Compound; Space group; Case; Theory; Remark; Result
vacant O site near the interface of orthorhombic-phase Hf0.5Zr0.5O2(100) on amorphous Al2O3; -; 2.3 Å into the amorphous Al2O3 from interface 1, total charge 0, reaction: the O vacancy + H2 → 2 H on its cations; r²SCAN+rVV10; "one path at one site in one model; not checked against measurements"; "energy of the initial state with respect to the neutral site plus free H2 0.46 eV; energy of the transition state with respect to the neutral site plus free H2 1.29 eV; relative energy of the final state (zero: separated neutral site and H2 gas molecule) -0.78 eV"
grain-boundary diffusion of Mg along the Σ11 (113)[1-10] symmetric tilt boundary of fcc Al; -; -; r2SCAN; this method missed its lab check; "energy of substitutional Mg relative to the lowest-energy Mg configuration there 0.00 eV; relative energy of the substitutional Mg–vacancy pair on Al sites, referenced to the most stable Mg state there 0.48 eV"
fluorite PtAl2(110) with 8.1 O atoms per nm², deposited at random and annealed; -; mean of 2 samples, 148 Å² surface cell; r2SCAN; not checked against measurements; "k∥-conserving fraction of electron reflection 0.30; electron interband reflection coefficient 0.53"
intermediate in the aqueous oxidation of the Si-Si bond of Si(OH)F-Si on an edge of a ten-atom cage cut from silicon and capped with H, as on a (100) face (a cluster model of silicon) by H2O2 with NH3; -; "3 further explicit waters, etchant at 1 mol/L, its parts already together, multistep oxidation; at this point: adduct"; ωB97M-V/SMD//B3LYP-D4; -; "Wiberg bond order (WBO) of the silicon–silicon bond to the leaving group 0.86; net atomic charge of the silicon centre from intrinsic atomic orbitals 1.16 e; IAO charge q(Si) of the leaving atom -0.04 e"
orthorhombic IrSi (iridium monosilicide); Pnma; Na impurity, rich limits set by the pure elements or spontaneous vacancies, ignoring other compounds; RPBE on r²SCAN geometries; "the same calculation in r2SCAN missed its lab check; may not be converged with the cell's size; this route is in doubt"; "Ir-rich equilibrium activation enthalpy of diffusion via V_Si, with its most stable site as the zero of energy 2.63 eV; activation energy for Si-vacancy-mediated diffusion at equilibrium under Si-rich conditions, referenced to the most stable site 6.52 eV"
SiO2(101) (α-cristobalite, single SiOH: 4.9 nm⁻²); -; "P atom (in a molecule with no bond to the surface; bonded to 4 O) of intact adsorbed PO(OMe)3, coverage 0.61 per nm²"; PBEsol ΔSCF on r²SCAN+rVV10 geometries; its lab check passed, but had no case like this; binding energy Eb of the phosphorus 2p3/2 level with respect to the vacuum level of the surface without adsorbates (calibrated to one measured line) 139.89 eV
amorphous-phase Hf2Si2O5N2; -; reaction Si-O + NH3 → Si-NH2 + H-O of one molecule with one Si-O bond, at one 1.61 Å bond picked for a low transition state, with the attacked Si bonded to 3 O and 1 N, and the leaving O to 1 Si and 1 Hf at an angle of 166° to the bond; r²SCAN+rVV10; "a learned potential made the glass; other bonds change too; the attacked bond doesn't fully break"; ZPE correction to ΔE_rxn (relative to the separated gas molecule and glass) 0.13 eV
H interstitial close to the Si(001)/Si2N2O interface; -; 5.6 Å into the Si from interface 1, bonded to 2 Si at charge +1, bonded to 1 Si at charge -1; TASK; "one site in one model; its depth differs with its charge; the same calculation in HSE06 missed its lab check"; U_eff (q = 0) -0.19 eV
Al(CH3)3 adsorbed on Rh(211) precovered with 1.7 hfac per nm²; -; 1.78 nm² cell, hfac: hexafluoroacetylacetonate; RPBE//rev-vdW-DF2; "the same calculation in rev-vdW-DF2 missed its lab check on clean surfaces; the layer rearranges into a higher form than its reference, and a lower one may exist; an adsorbed state may be short-lived; it may split as it lands; the layer has a lower arrangement that the search missed; the search may have missed a lower arrangement of the layer"; chemisorption or physisorption energy (negative if bound) 0.49 eV
splitting of adsorbed MoF3 into adsorbed MoF2 and one fluorine adatom on the silicon-terminated (10-11) plane of hexagonal MoSi2; -; -; harmonic transition-state theory on rev-vdW-DF2; "this method missed its lab check on barriers; the saddle has no imaginary mode on a rigid slab; the path may not begin at the reactant's pose"; log10 of the reverse rate constant in s⁻¹ at 300 °C, per site at unit coverages 7.6
a-InGaZnO (In:Ga:Zn = 1:1:4); -; "Zn atom (bonded to 4 O; 3.80 Å from the defect) at an O vacancy (charge +2; the missing O was bonded to 1 In, 1 Ga and 2 Zn; nearest metals Zn at 2.6 Å, In at 2.6 Å, Ga at 2.7 Å, Zn at 2.8 Å and Ga at 3.2 Å)"; r2SCAN; "such values missed their lab check; a learned potential made the glass"; "⁶⁷Zn NMR quadrupolar coupling parameter C_Q 29.9 MHz; electric field gradient asymmetry parameter 0.27"
Cp2WH2/HCOOH thermal ALD of W on W(110); -; doses: 10 Pa for 2 s then 100 Pa for 10 s, with 5 s purges; a mean-field microkinetic model on r²SCAN+rVV10//rev-vdW-DF2 (worse than guessing on published processes); "this model missed its lab check; the precursor already loosens a ligand as it lands; the model has no sink for the precursor's carbon, so any that stays limits growth; saturation is unsure, as dense layers rebuild the surface; no growth of W, with solid C favoured; that may be false, as this functional puts deposition too far uphill"; "net number of W atoms deposited per unit area per cycle at 100 °C 0.00 atoms/nm²; net number of W atoms deposited per unit area per cycle at 200 °C 0.00 atoms/nm²; net number of W atoms deposited per unit area per cycle at 300 °C 0.00 atoms/nm²; net number of W atoms deposited per unit area per cycle at 400 °C 0.00 atoms/nm²"
orthorhombic LuPdGe; Imm2; r2SCAN structure, axes a < c < b; r2SCAN; -; areal ballistic conductance for transport normal to the (111) plane 0.371 ×10¹⁵ S/m²
the reaction Ru(C6H6)(chd)* → Ru(chd)* + C6H6* on Al-terminated RuAl(100) precovered with 6.2 CH3 per nm²; -; 1.61 nm² cell, chd: 1,3-cyclohexadiene; harmonic transition-state theory on rev-vdW-DF2; "this method missed its lab check on clean surfaces' barriers; may be too fast, as any rise to the separated fragments isn't counted"; "log₁₀ of the forward rate constant kf (s⁻¹) at 200 °C -6.8; log₁₀ of the forward rate constant kf (s⁻¹) at 300 °C -3.5; log₁₀ of the forward rate constant kf (s⁻¹) at 400 °C -1.2; log10 of the reactive uptake coefficient at 300 °C, excluding site blocking by the layer -14.8"
hydroxylated α-Al2O3(0001) surface with 15.3 bridging OH groups per nm²; -; "band of the O-H stretch of hydrogen-bonded OH bonded to two Al and Ru (the higher in wavenumber of 2 such; one mode per cell) at the reacting site after the step O-H* + Ru(EtCp)2 → O-Ru(EtCp)* + EtCpH, 1.4 nm² cell"; rev-vdW-DF2; the product may have lower forms; ⟨d⟩ of the stretching bonds 0.980 Å
elemental silicon-I; -; substitutional Bi impurity adjacent to a substitutional C impurity (Bi_Si–C_Si), in its lowest form at each charge; DD-r²SCAN; -; "E(0/-) - E_VBM 0.96 eV; linear pressure coefficient of ε(0/-1) − E_VBM -2 meV/GPa; ∂(E_CBM − ε(0/-1))/∂P -15 meV/GPa"